First-principles data

crystal  symmetry  system  method  result
TiNbO4  Pnc2  (010) facet, 9.3 Å slab  DFT-PBEsol  VBM depth below vacuum 4.64 eV
MgSc2GeO6  P21/c  (010) facet, 10.6 Å slab  DFT-PBEsol  electron affinity 3.30 eV